Simulation summary

The N_i defect in NiSi2 (nickel disilicide) [Fm-3m, #225] (in 1 bar NH3 + 1 bar H2, provided no compound precipitates) was studied in r2SCAN meta-GGA (remark: not checked against measurements), where its common logarithm of the equilibrium N-to-host atom ratio in solid solution at 100 °C equals -27.8, its common logarithm of the equilibrium N-to-host atom ratio in solid solution at 400 °C equals -14.5 and its common logarithm of the equilibrium N-to-host atom ratio in solid solution at 800 °C equals -8.1.